First-principles data

| Compound | Functional | Remark | Thermochemical reaction threshold ΔE(0 K) [eV] |
|---|---|---|---|
| the gas-phase ion-pair formation e⁻ + SnCl4(SMe2) → SnCl4⁻ + Me2S⁺ + e⁻ | ωB97M-V//ωB97X-D3(BJ) | not checked against measurements | 6.62 |
| gas-phase ion-pair formation e⁻ + SiMe3(OH) → SiMe2(OH)⁺ + CH3⁻ + e⁻ | r²SCAN-D4//ωB97X-D3(BJ) | not checked against measurements | 10.05 |
| the gas-phase dissociative ionization e⁻ + InMe(OAc) → In(OAc)⁺ + CH3 + 2 e⁻ | B2GP-PLYP-D3(BJ)//ωB97X-D3(BJ) | not checked against measurements | 9.47 |
| gas-phase dissociative electron attachment e⁻ + FeCpCl(CO) → FeCl(CO) + Cp⁻ | PBE0-D3(BJ)//ωB97X-D3(BJ) | not checked against measurements; a ground state's spin is unsure | 0.64 |
| dissociative electron attachment to gas-phase Fe(NO)2 forming NO⁻ and Fe(NO) | r²SCAN-D4//ωB97X-D3(BJ) | not checked against measurements; a ground state's spin is unsure | 2.52 |
| the gas-phase dissociative ionization e⁻ + SiCl3(OMe) → SiCl2(OMe)⁺ + Cl + 2 e⁻ | B2GP-PLYP-D3(BJ)//ωB97X-D3(BJ) | not checked against measurements | 11.95 |
| dissociative electron attachment to gas-phase Si(NH2)3 forming NH2⁻ and Si(NH2)2 | CCSD(T)//ωB97X-D3(BJ) | not checked against measurements | 1.64 |
| gas-phase DEA channel ZrCl4(AsH3) + e⁻ → ZrCl4⁻ + AsH3 | ωB97M-V//ωB97X-D3(BJ) | not checked against measurements | -1.41 |